Simulation summary

orthorhombic C4 Si3 Sn1 in Amm2, #38 (+4.5% uniaxial strain along [001]) was studied in PBE, where its E_strain equals 19.29 meV per atom and its uniaxial tensile stress (negative in compression) equals 12.08 GPa.